Task: estimate the B3LYP-D4/C-PCM result for the first transition state in the aqueous cleavage of the Si-Si bond of SiH(OH)-Si on an edge of a ten-atom cage cut from silicon and capped with H, as on a (100) face (a cluster model of silicon) by HF2⁻ with NH4⁺ (3 further explicit waters, etchant at 1 mol/L, its parts already together, associative path; at this point: Si-F forms and 2 H transfers).
Answer: Si-Si distance (bond to the leaving group) 2.350 Å, magnitude of the imaginary frequency 98 cm-1, Si-F distance (forming bond) 2.307 Å and angle between the forming bond and the bond to the leaving group 82 degrees

Task: estimate the B3LYP-D4/C-PCM result for the first transition state in the aqueous cleavage of the Si-Si bond of SiH2F-SiH3 (a cluster model of silicon) by HF with H3O⁺ (3 further explicit waters, etchant at 1 mol/L, its parts already together, associative path; at this point: Si-F forms and H transfer).
Answer: Si-Si distance (bond to the leaving group) 2.345 Å, magnitude of the imaginary frequency 167 cm-1, Si-F distance (forming bond) 2.152 Å and angle between the forming bond and the bond to the leaving group 82 degrees

Q: What does B3LYP-D4/C-PCM give for the second intermediate in the aqueous oxidation of the Si-Si bond of SiH(OH)2-SiH3 (a cluster model of silicon) by peracetic acid with HF (3 further explicit waters, etchant at 1 mol/L, its parts already together, multistep oxidation; at this point: adduct)?
A: The Si-Si distance (bond to the leaving group) is 2.360 Å.

Q: What does B3LYP-D4/C-PCM give for the second transition state in the aqueous oxidation of the Si-Si bond of SiH2F-SiH3 (a cluster model of silicon) by H2O2 with F⁻ (3 further explicit waters, etchant at 1 mol/L, its parts already together, multistep oxidation; at this point: Si-O forms, Si-Si breaks, O-O breaks and 2 H transfers)?
A: The Si-Si distance (bond to the leaving group) is 2.469 Å and the magnitude of the imaginary frequency is 409 cm-1.

Q: What does B3LYP-D4/C-PCM give for the first transition state in the aqueous oxidation of the Si-Si bond of Si(OH)3-Si(SiH3)3 (a cluster model of silicon) by peracetic acid (3 further explicit waters, etchant at 1 mol/L, multistep oxidation; at this point: Si-O forms and H transfer)?
A: The Si-Si distance (bond to the leaving group) is 2.351 Å, the magnitude of the imaginary frequency is 171 cm-1, the Si-O distance (forming bond) is 2.272 Å and the angle between the forming bond and the bond to the leaving group is 79 degrees.

Task: estimate the B3LYP-D4/C-PCM result for the intermediate in the aqueous cleavage of the Si-Si bond of SiH2(SiH3)-SiH3 (a cluster model of silicon) by HF2⁻ (4 further explicit waters, etchant at 1 mol/L, associative path; at this point: adduct).
Answer: Si-Si distance (bond to the leaving group) 2.458 Å, Si-F distance (new bond) 1.922 Å and angle between the new bond and the bond to the leaving group 177 degrees

Task: estimate the B3LYP-D4/C-PCM result for the first intermediate in the aqueous cleavage of the Si-Si bond of Si(OH)3-Si(GeH3)3 (a cluster model of SiGe) by OH⁻ (3 further explicit waters, etchant at 1 mol/L, associative path; at this point: adduct).
Answer: Si-Si distance (bond to the leaving group) 2.376 Å

Q: What does B3LYP-D4/C-PCM give for the first intermediate in the aqueous cleavage of the Si-Si bond of Si(SiH₃)F₂-SiH₃ (a cluster model of silicon) by OH⁻ (6 further explicit waters, etchant at 1 mol/L, associative path; at this point: adduct)?
A: The Si-Si distance (bond to the leaving group) is 2.355 Å, the Si-O distance (new bond) is 1.688 Å and the angle between the new bond and the bond to the leaving group is 118 degrees.

Task: estimate the B3LYP-D4/C-PCM result for the intermediate in the aqueous oxidation of the Si-Si bond of SiH(OH)-SiH2 in the ring SiH(OH)(SiH2)5 (a cluster model of amorphous silicon) by H2O2 (3 further explicit waters, etchant at 1 mol/L, multistep oxidation; at this point: adduct).
Answer: Si-Si distance (bond to the leaving group) 2.442 Å

Task: estimate the B3LYP-D4/C-PCM result for the second intermediate (Int2) in aqueous F⁻ cleavage of the Si-Si bond in the SiH₂(SiH₃)-SiH₃ silicon cluster model (6 further explicit waters, etchant at 1 mol/L, associative path; at this point: with the bond broken and a new group on the center).
Answer: Si-Si distance (bond to the leaving group) 4.065 Å, Si-F distance (new bond) 1.665 Å and angle between the new bond and the bond to the leaving group 87 degrees